Simulation summary

Crystal & Space group & Functional & Result \\
\hline
CsP$_4$N$_7$ & Pnma & r2SCAN shifted to the HSE06 gap & long-wavelength refractive index 1.99; optical permittivity ε$_{opt}$ 3.95; index of refraction at 589 nm 2.02; long-wavelength birefringence 0.039; double refraction for 589 nm light 0.042; Abbe no. 46 \\
BaPb2SnBr8 & P2/m & r2SCAN shifted to the HSE06 gap + spin-orbit coupling & long-wavelength refractive index 2.14; optical permittivity ε$_{opt}$ 4.60; index of refraction at 589 nm 2.30; long-wavelength birefringence 0.050; double refraction for 589 nm light 0.049; direct absorption onset at α = 1 μm⁻¹ 2.71 eV \\
La$_7$GdO$_{12}$ & I2$_1$2$_1$2$_1$ & r2SCAN shifted to the HSE06 gap & long-wavelength refractive index 1.95; optical permittivity ε$_{opt}$ 3.79; index of refraction at 589 nm 1.98; long-wavelength birefringence 0.003; double refraction for 589 nm light 0.003; Abbe no. 37 \\
IrPTe & P2$_1$3 & r2SCAN shifted to the HSE06 gap & long-wavelength refractive index 3.84; optical permittivity ε$_{opt}$ 14.7; index of refraction at 589 nm 4.52; direct absorption onset at α = 1 μm⁻¹ 2.26 eV; calculated absorption onset energy minus bandgap 0.71 eV; direct absorption onset at α = 10 μm⁻¹ 2.63 eV \\
FeAsSe & P2$_1$/c & r2SCAN shifted to the HSE06 gap & long-wavelength refractive index 4.37; optical permittivity ε$_{opt}$ 19.1; index of refraction at 589 nm 4.91; long-wavelength birefringence 0.015; double refraction for 589 nm light 0.505; direct absorption onset at α = 1 μm⁻¹ 1.32 eV \\
BaNb$_2$O$_3$(PO$_4$)$_2$ & R-3m & r2SCAN shifted to the HSE06 gap & long-wavelength refractive index 1.89; optical permittivity ε$_{opt}$ 3.58; index of refraction at 589 nm 1.95; long-wavelength birefringence 0.029; double refraction for 589 nm light 0.050; Abbe no. 20 \\
AcFeTcO$_6$ & P312 & r2SCAN+U shifted to the HSE06 gap & long-wavelength refractive index 2.49; optical permittivity ε$_{opt}$ 6.18; index of refraction at 589 nm 2.31; long-wavelength birefringence 0.264; double refraction for 589 nm light 0.394; direct absorption onset at α = 1 μm⁻¹ 1.40 eV \\
C$_6$H$_{13}$Cl$_2$CoN$_5$O$_4$ & P-1 & r2SCAN+rVV10 shifted to the HSE06 gap & long-wavelength refractive index 1.73; optical permittivity ε$_{opt}$ 3.00; index of refraction at 589 nm 1.77; long-wavelength birefringence 0.256; double refraction for 589 nm light 0.295; Abbe no. 25 \\
NaAmW$_2$O$_8$ & I-4 & r2SCAN shifted to the HSE06 gap & long-wavelength refractive index 1.95; optical permittivity ε$_{opt}$ 3.79; index of refraction at 589 nm 1.98; long-wavelength birefringence 0.039; double refraction for 589 nm light 0.043; Abbe no. 42 \\
CsAtO$_3$ & R3m & r2SCAN shifted to the HSE06 gap & long-wavelength refractive index 2.10; optical permittivity ε$_{opt}$ 4.40; index of refraction at 589 nm 2.19; long-wavelength birefringence 0.170; double refraction for 589 nm light 0.208; Abbe no. 14 \\
KNiBr$_3$ & Pnma & r2SCAN+U+rVV10 shifted to the HSE06 gap & long-wavelength refractive index 1.92; optical permittivity ε$_{opt}$ 3.69; index of refraction at 589 nm 1.98; long-wavelength birefringence 0.031; double refraction for 589 nm light 0.042; Abbe no. 21 \\
LiTl(NO3)2 & C2/c & r2SCAN shifted to the HSE06 gap & long-wavelength refractive index 1.78; optical permittivity ε$_{opt}$ 3.17; index of refraction at 589 nm 1.82; long-wavelength birefringence 0.287; double refraction for 589 nm light 0.312; Abbe no. 27 \\
Sr$_2$BiFeO$_5$ & Cmc2$_1$ & r2SCAN+U shifted to the HSE06 gap & long-wavelength refractive index 2.07; optical permittivity ε$_{opt}$ 4.27; index of refraction at 589 nm 2.14; long-wavelength birefringence 0.081; double refraction for 589 nm light 0.094; Abbe no. 19 \\
Mg$_{14}$NiFeO$_{16}$ & Pmmm & r2SCAN+U shifted to the HSE06 gap & long-wavelength refractive index 1.76; optical permittivity ε$_{opt}$ 3.09; index of refraction at 589 nm 1.78; long-wavelength birefringence 0.020; double refraction for 589 nm light 0.026; Abbe no. 47 \\
MgSnAsP & Cc & r2SCAN+rVV10 shifted to the HSE06 gap & long-wavelength refractive index 2.97; optical permittivity ε$_{opt}$ 8.80; index of refraction at 589 nm 3.52; long-wavelength birefringence 0.040; double refraction for 589 nm light 0.068; direct absorption onset at α = 1 μm⁻¹ 1.82 eV \\
Bi3In5S12 & C2/m & r2SCAN shifted to the HSE06 gap & long-wavelength refractive index 2.94; optical permittivity ε$_{opt}$ 8.66; index of refraction at 589 nm 3.32; long-wavelength birefringence 0.073; double refraction for 589 nm light 0.116; direct absorption onset at α = 1 μm⁻¹ 2.40 eV \\